When a beta-silicon nitride(0001) slab (P6_3/m) (d_slab = 7.3 Å) is calculated with SCAN, the electron affinity is 3.8 eV. Experimentally, Si3N4 (amorphous) has an electron affinity of 2.1 eV.

When a CoNiSi4(1 0 0) slab (C2/m) (d_slab = 6.2 Å) is calculated with DFT-r2SCAN (remark: doubtful: it includes the strain energy of another functional's geometry), the surface energy is 1.4 J/m².

We ran DFT-PBE on a HfNbCN(1 1 0) slab (P4/mmm) (d_slab = 4.5 Å) and found that its mean distance to the nearest neighbour is 2.159 Å, its distance between the film's outermost nuclei is 2.446 Å and its shortest distance between two atoms is 2.129 Å.

When a FeSi-type ruthenium monosilicide(0 0 1) slab (d_slab = 4.7 Å) is calculated with DFT-PBEsol, the mean distance to the nearest neighbour is 2.381 Å, the distance between the film's outermost nuclei is 3.010 Å and the shortest distance between two atoms is 2.377 Å.